With rev-vdW-DF2//r²SCAN+rVV10, we obtain for the reaction H(surface) + HBr(g) → Br(surface) + H2(g) on Ge(111), with one H on each top Ge atom, after replacing 0.8 H per nm² by Br (1.25 nm² cell) (remark: r2SCAN+rVV10 missed its lab check on metals) a ΔEr averaged over coverage from 0 to this value of -0.96 eV. Calculations on the reaction HF(g) → F(surface) + 1/2 H2(g) on initially clean Ir(100) after adsorption of 3.4 F atoms per nm² (simulation cell with a 1.18 nm² cross-section parallel to the surface) with rev-vdW-DF2//r²SCAN+rVV10 (remark: r2SCAN+rVV10 missed its lab check) yield a ΔEr averaged over coverage from 0 to this value of -0.04 eV. With rev-vdW-DF2//r²SCAN+rVV10, we obtain for the reaction HF(g) → F(surface) + 1/2 H2(g) on Si(111), each top Si atom capped by one F, after adsorption of 3.5 F nm⁻² (simulation cell with a 1.15 nm² cross-section parallel to the surface) (remark: r2SCAN+rVV10 missed its lab check on metals; a rebuilt layer, which a real surface needn't reach) a ΔEr averaged over coverage from 0 to this value of -0.91 eV. Calculations on the reaction NH2(surface) + 1/2 Cl2(g) → Cl(surface) + 1/2 N2(g) + H2(g) on Cl-substituted GaN(0001) (8.6 NH2 replaced per nm², top Ga initially 75% NH2-capped and 25% NH3-capped) (simulation cell with a 1.05 nm² cross-section parallel to the surface) with rev-vdW-DF2//r²SCAN+rVV10 (remark: not checked against measurements; the polar slab has an unscreened field) yield a ΔEr averaged over coverage from 0 to this value of -0.81 eV. Calculations on the reaction 1/2 H2(g) → H(surface) on 4H-SiC(000-1) with one H on each top C atom, after adsorbing 8.1 H per nm² (simulation cell with a 0.98 nm² cross-section parallel to the surface) with r²SCAN+rVV10 (remark: this method missed its lab check on metals; a rebuilt layer, which a real surface needn't reach; on the hexagonally stacked one of this polytype's two terraces) yield a ΔEr averaged over coverage from 0 to this value of 0.13 eV and a coverage-averaged reaction energy, 6.1 nm⁻² → this coverage of 0.30 eV. Calculations on the reaction HCl(g) → HCl(surface, split or whole) on tetragonal SrTiO3(001), SrO-ended, hydroxylated and restructured, bearing OH bridged between two Sr as well as lattice OH, with 3.3 HCl nm⁻² adsorbed (simulation cell with a 1.21 nm² cross-section parallel to the surface) with HSE06//r²SCAN+rVV10 (remark: not checked against measurements; a rebuilt layer, which a real surface needn't reach) yield a ΔEr averaged over coverage from 0 to this value of -1.70 eV and a coverage-averaged reaction energy, 1.7 nm⁻² → this coverage of -1.55 eV. With HSE06//r²SCAN+rVV10, we obtain for the reaction H(g) → H(surface) on GaAs(110) surface carrying 13.3 adsorbed hydrogen atoms per nm², with no adsorbates beforehand (simulation cell with a 1.35 nm² cross-section parallel to the surface) (remark: r2SCAN+rVV10 missed its lab check on metals; a rebuilt layer, which a real surface needn't reach) a ΔEr averaged over coverage from 0 to this value of -2.25 eV. Calculations on the reaction 1/2 Br2(g) → Br(surface) on initially clean W(110) after adsorption of 7.1 Br atoms per nm² (simulation cell with a 0.85 nm² cross-section parallel to the surface) with rev-vdW-DF2//r²SCAN+rVV10 (remark: r2SCAN+rVV10 missed its lab check) yield a ΔEr averaged over coverage from 0 to this value of -2.45 eV and a coverage-averaged reaction energy, 4.7 nm⁻² → this coverage of -2.08 eV. With HSE06//r²SCAN+rVV10, we obtain for the reaction 1/2 H2(g) → H(surface) on rutile SnO2 (110), bare to start, with adsorbed H at 4.7 per nm² (simulation cell with a 1.29 nm² cross-section parallel to the surface) (remark: not checked against measurements; a rebuilt layer, which a real surface needn't reach; electrons probably enter the slab's conduction band, so it's sensitive to the cell and method; its electronic state is in doubt; sensitive to the slab's thickness) a ΔEr averaged over coverage from 0 to this value of -0.83 eV and a coverage-averaged reaction energy, 3.1 nm⁻² → this coverage of -0.60 eV. With rev-vdW-DF2//r²SCAN+rVV10, we obtain for the reaction 1/2 N2(g) → N(surface) on initially clean Nb(110) after adsorption of 19.6 N atoms per nm² (simulation cell with a 0.92 nm² cross-section parallel to the surface) (remark: r2SCAN+rVV10 missed its lab check) a ΔEr averaged over coverage from 0 to this value of -2.49 eV and a coverage-averaged reaction energy, 13.0 nm⁻² → this coverage of -2.22 eV. With r²SCAN+rVV10, we obtain for the reaction Cl(g) → Cl(surface) on rearranged bare β-Si3N4(0001) after chlorine adsorption to a coverage of 9.3 nm⁻² (simulation cell with a 1.50 nm² cross-section parallel to the surface) (remark: not checked against measurements; a rebuilt layer, which a real surface needn't reach; its edge-sharing tetrahedra may be unusually reactive) a ΔEr averaged over coverage from 0 to this value of -3.08 eV.